Calculated properties

Compound & Space group & System & Theory & Remark & Result \\
\hline
amorphous InGaZnO4 (cooled at 3 K/ps) & - & O atom (bonded to 2 Ga and 1 Zn; 2.88 Å from the defect) at interstitial H (charge +1; as a hydroxyl; nearest metals Ga at 2.3 Å, Ga at 2.7 Å, In at 2.8 Å, Zn at 2.9 Å and In at 3.0 Å) & LAK on r2SCAN geometries & such values missed their lab check; a learned potential made the glass; includes a lasting rearrangement of the glass; the sign means little, as η is near 1 & ¹⁷O quadrupole coupling C_Q (eQV_zz/h) 5.70 MHz \\
gaseous Ni(OAc)⁺ & - & triplet, cation of: (acetato)nickel & ωB97X-D3(BJ) & - & center–ligand internuclear distance R(Ni–O) 1.907 Å; ∠O–Ni–O 69 deg \\
the second transition state in the aqueous cleavage of the Ge-H bond of Ge(SiH3)2F-H (a cluster model of SiGe) by water & - & 3 further explicit waters, in pure water, associative path; at this point: Ge-H breaks and 4 H transfers & B3LYP-D4/C-PCM & - & internuclear distance of the scissile Ge–H bond to the leaving group 1.842 Å; imaginary frequency (absolute value) 914 cm⁻¹ \\
splitting of CH3C(C)CH* into co-products CH3CC* and CH* on the (111) face of nickel & - & - & rev-vdW-DF2 & not checked against measurements & ΔE of reaction with adsorbates at infinite separation 0.00 eV \\
gaseous SnH(NH2)2⁻ & - & singlet, anion of: diamidohydridotin & ωB97X-D3(BJ) & - & Hirshfeld charge on Sn -0.07 e; net Hirshfeld charge on the single-atom hydrogen ligand of the central tin -0.19 e; sum of Hirshfeld atomic charges within each amido ligand -0.37 e \\
reaction Ir(EtCp)(cod)* → Ir(cod)* + (EtCp)* on Ir(111) precovered with 0.6 (EtCp) per nm² & - & 1.61 nm² cell, cod: 1,5-cyclooctadiene & optB88-vdW//rev-vdW-DF2 & the same calculation in rev-vdW-DF2 missed its lab check on clean surfaces' barriers; a lower path, on which other bonds change too, may exist; the saddle is mainly another motion than the bond's breaking & forward barrier Ea,fwd, referenced to the adsorbed reactant 1.17 eV \\
otherwise H-passivated 4H-SiC(0001) surface with bilayer-high steps & - & reaction SiH2Cl* + H* → SiH2* + HCl(g) (elimination from an adsorbed fragment; the group's Cl leaves with the other site's H, and its Si atom bonds to that site) at two neighbouring atoms of a step's edge (C-SiH2Cl and C-H), slab model with a 2.62 nm² lateral cell & r2SCAN+rVV10 & not checked against measurements; a higher saddle may lie on the way; the reference surface relaxed to a lower form; the saddle covers only part of the step & forward reaction barrier, Ea,fwd 3.42 eV; reverse reaction barrier relative to the adsorbed product state 0.33 eV \\
Si-terminated PtSi(011) with an adsorbed Cl atom (axes b < a < c) & - & - & optB88-vdW//rev-vdW-DF2 & the same calculation in rev-vdW-DF2 missed its lab check on binding energies & ΔG_ads (harmonic approximation, 200 °C, 10 Pa) -2.80 eV; ΔG_ads (harmonic approximation, 300 °C, 10 Pa) -2.60 eV; ΔG_ads (harmonic approximation, 400 °C, 10 Pa) -2.40 eV \\
gaseous MoH(CO)5 & - & name: pentacarbonylhydridomolybdenum & PBE0-D3(BJ)//ωB97X-D3(BJ) & not checked against measurements & ionisation energy (vertical) 8.37 eV; IE_ad 7.32 eV; E(neutral) − E(anion) with both at the neutral equilibrium geometry 2.67 eV; adiabatic electron affinity 3.17 eV; vertical photodetachment energy of the anion 3.59 eV \\
BaNi2P4 & Immm & r2SCAN structure, axes a < b < c & r²SCAN & - & ballistic conductance per unit area across the (111) plane 0.338 ×10¹⁵ S/m² \\
gallium nitride & - & As at the N position paired with a missing Ga atom, charge -2, spin 1/2, about Cs symmetry, nucleus: Ga with 4 N at 1.94 to 1.95 Å, 5.41 Å from the atom with the most spin, mean of 2 alike & HSE & - & nuclear quadrupole coupling constant (NQCC) of gallium-69 3.02 MHz; EFG asymmetry parameter η 0.56; spin-up minus spin-down electron count in the atom's Voronoi cell 0.003 electrons; PAW-sphere s spin population of the atom 0.001 electrons; Np↑ − Np↓ in the atom's PAW sphere 0.002 electrons; d-orbital spin population in the atom's PAW sphere 0.001 electrons \\
AlMe2Cl adsorbed on dried amorphous SiO2, with strained, exposed Si and 1.4 free OH per nm² & - & intact molecule, surface coverage 0.69 nm^-2 & RPBE-D3//r2SCAN+rVV10 & the same calculation in r2SCAN+rVV10 missed its lab check; one small patch, and a learned potential made the glass; the surface is metastable, as it has a lower form; at best metastable, as a reacted form is lower in r2SCAN+rVV10 & E_ads (vs. ½ [AlMe2Cl]2) -0.91 eV \\